monoclinic Ca2Pd2CuGe3 in Pm, no. 6
functional: r²SCAN
calculated band gap: 0.0 eV

tetragonal BeZnS2(110) surface in I-42d, no. 122, 5.4 Å film
functional: MS0
ionization energy: 6.6 eV